First-principles data

Q: What does HSE06, on the structure from r2SCAN0, of the electrons alone, at long wavelengths give for BaZnO2 [P3121]?
A: The n (HSE06) is 1.898 and the birefringence at the HSE06 level is 0.009.

Task: estimate the HSE06, on the structure from r2SCANh, of the electrons alone, at long wavelengths result for BaYCuS3 [Cmcm].
Answer: n (HSE06) 2.371 and birefringence at the HSE06 level 0.132

Task: estimate the HSE06, on the structure from r2SCAN, of the electrons alone, at long wavelengths result for Ag2 O3 [Fdd2].
Answer: n (HSE06) 2.960 and birefringence at the HSE06 level 0.829

Task: estimate the HSE06, on the structure from r2SCANh, of the electrons alone, at long wavelengths result for As4 Si3 [P4̄3m].
Answer: n (HSE06) 3.549 and birefringence at the HSE06 level 0.000